compound, space group, system, method, remark, result
BaPr2MnS5, "I4/mcm, No. 140", "(102)-oriented surface, Pr-terminated, with S beneath", r²SCAN, 4f moments left out, moment within spheres of topmost atoms (Mn) 3.99 μB
Na2Zn2O3, "P21/c, No. 14", "(10-2)-oriented surface, Na-terminated, with Zn beneath, from the bulk band edges", r²SCAN, -, ionization potential 3.80 eV